DFT results

Zn23Cr7HfGeN32 (Cm) by r2SCAN => net magnetization 0.00 μ_B/atom
NaCaPbBiMn6O16 (Pm) by r²SCAN+U+rVV10 (remark: the magnetic order is undecided) => net magnetization 0.69 μ_B/atom